DFT results

Within HSE06 on r2SCAN geometries, an O atom (bonded to 3 Ga; 2.41 Å from the defect) at an O vacancy holding two H (charge 0; as two H on metals; the missing O was bonded to 3 Ga; nearest metals Ga at 1.9 Å, Ga at 2.3 Å, Ga at 2.4 Å, Ga at 2.9 Å and Ga at 3.0 Å) in amorphous In-Ga oxide (In:Ga = 1:2) (remark: such values missed their lab check; a learned potential made the glass) is found to have a quadrupole coupling C_Q of ¹⁷O of 6.03 MHz.
Within r2SCAN, an O atom (bonded to 2 Ga and 1 Zn at 1.82 to 2.00 Å) in amorphous GaZnO_x (Ga/Zn = 1/1) (undefected host, quenched structure no. 7) (remark: such values missed their lab check; a learned potential made the glass; the sign means little, as η is near 1) is found to have a quadrupole coupling C_Q of ¹⁷O of -4.37 MHz and a field-gradient asymmetry η of 0.97.